First-principles data

DFT (r2SCAN) gives a neutral yttrium-on-magnesium antisite defect (YMg) in Zn<sub>4</sub>Y<sub>3</sub>Mg (space group R-3m, No. 166) (32-atom supercell, referenced to the pure elements) a formation energy of -0.13 eV.
DFT (PBEsol) gives In<sub>3</sub>Sc<sub>6</sub>CdMg<sub>2</sub> (space group C2/m, No. 12) a transverse speed of sound in a polycrystal of 2.725 km/s and an elastic Debye temperature of 323.8 K.
DFT (PBEsol) gives SrRbCl2Br (space group No. 127) a formation energy of -2.25 eV per atom.
OFR2 gives a neutral zirconium-on-tantalum antisite defect (ZrTa) (site 2 of 2) in Ta<sub>3</sub>ZrC<sub>4</sub> (space group I4/mmm, No. 139) (supercell size: 40 atoms) a density of states within about 0.4 eV of the Fermi level of 0.290 states/eV per atom.